Calculated properties

reaction Ta(N(CH3)2)3(NH)* → Ta(N(CH3)2)2(NH)* + N(CH3)2* on N-terminated ε-TaN(10-11); RPBE//rev-vdW-DF2 (remark: no saddle was found on the path); energy of the highest point on the proposed path relative to the adsorbed reactant: 0.36 eV
non-crystalline SiO2 with 4.1 surface OH groups per square nanometer, reaction Ru(acac)2(CO)2 → Ru(acac)2(CO)* + CO (Ru(acac)2(CO)2 = bis(acetylacetonato)dicarbonylruthenium) at a full inhibitor layer of (dimethylamino)trimethylsilane (bound by SiMe3(NMe2) + H* → SiC3H9* + C2H7N; 2.8 per nm²), less one molecule per cell,, 1.45 nm² slab cell, gas phase at 10 Pa; transition-state theory on r2SCAN+rVV10 (remark: not checked against measurements; an unconfirmed saddle; crowded by its periodic images; one patch of a glass that a learned potential made; the slab has a lower form; with estimated vibrations); log10 of net reaction events per site per second at 150 °C, disregarding competing reactions: -20.4; log10 of net reaction events per site per second at 250 °C, disregarding competing reactions: -17.3; log10 of net reaction events per site per second at 350 °C, disregarding competing reactions: -15.1
Cl_Ni substitutional defect at the Σ5 (310)[001] symmetric tilt GB in NiSi2 (fluorite), one solute per 0.92 nm² of boundary area; RPBE (remark: not checked against measurements; a lower, rearranged form isn't counted; the fracture surfaces are metastable; the cut leaves faces that lie above the crystal's plain ones); Rice-Wang change in work of separation per solute atom, solute left in its as-cleaved position (negative if embrittling): -1.81 eV
silver cluster containing 6 atoms, supported on tantalum(110), lowest-energy isomer identified, without surface reaction; RPBE (remark: the same calculation in r2SCAN+rVV10 missed its lab check); E_b/n relative to isolated adatoms (positive = attractive): -0.08 eV; ΔE for detaching one adatom to infinite separation on the surface: -0.27 eV; E/atom above the bulk metal: -0.50 eV; E_b = (E_slab + n E_atom − E_cluster/slab)/n: 2.52 eV; E_frag (4 + 2 atoms, fragments adsorbed): -0.25 eV; E_frag (3 + 3 atoms, fragments adsorbed): -0.25 eV
dissociative ionization of gas-phase TiCl3Br by electron impact to give TiCl2Br⁺ + Cl + 2e⁻; B2GP-PLYP-D3(BJ)//ωB97X-D3(BJ) (remark: not checked against measurements); thermodynamic threshold (T = 0 K): 12.65 eV
unpassivated Al(111) surface, reaction SiMe3(NMe2) → SiMe3* + NMe2* (dissociative adsorption), lateral cell area of 1.10 nm²; r2SCAN+rVV10 (remark: not checked against measurements); adsorption energy prior to reaction, negative for binding: -0.63 eV; product energy referenced to the separated reactants: -0.03 eV
Ir(111) slab with a p(2×2) array of O adatoms in threefold fcc positions (¼ monolayer), Al atom (bonded to 2 C and Cl, and to O of the surface) of intact adsorbed AlMe2Cl, adsorbate coverage of 0.98 per nm²; PBEsol ΔSCF on r2SCAN+rVV10 geometries (remark: its lab check passed, but had no case like this; its calibration, in a metal, may not carry over; at best metastable, as a reacted form is lower); aluminum 2p3/2 electron binding energy below the Fermi level after calibration against a single experimental peak: 72.52 eV
fluorine substituting for oxygen in amorphous indium gallium zinc oxide (In:Ga:Zn = 1:3:6), O site with Ga–O = 1.87 Å and Zn–O = 1.97, 2.05, 2.05 Å before defect formation, E_F = E_CBM, chemical potentials from ½F2 and ½O2; HISS (remark: a learned potential made the glass; not checked against measurements; one site in one model; the ion has left its site, so it's more like an interstitial near a neutral vacancy; includes a lasting rearrangement of the glass); E_f (q = -1): 0.61 eV
reaction of SiH4* with Cl* to form SiH3* and HCl* on Si-terminated C49-TiSi2(021) (cell with a < c < b); rev-vdW-DF2 (remark: not checked against measurements); energy of reaction with all species adsorbed separately: 0.51 eV
the gas-phase dissociative electron attachment e⁻ + IF3 → IF2⁻ + F; B2GP-PLYP-D3(BJ)//ωB97X-D3(BJ) (remark: not checked against measurements); thermodynamic threshold (T = 0 K): -1.13 eV
adlayer of MoCp on Mo(321), lateral cell area: 1.67 nm²; rev-vdW-DF2 (remark: a forced packing, past saturation); work function for an areal density of 4.8 adsorbates per nm²: 3.67 eV; q_Bader per adsorbate (average, 4.8 nm⁻²): -0.23 e
4H-CSi, Rh interstitial, μ_tot(q = 0) = 1 μB, μ_tot(q = -1) = 0 μB; DD-r2SCAN; total mass-weighted distortion ΔQ (0/-1): 3.84 amu^½ Å; largest shift in atomic position between the relaxed 0 and -1 charge states: 0.38 Å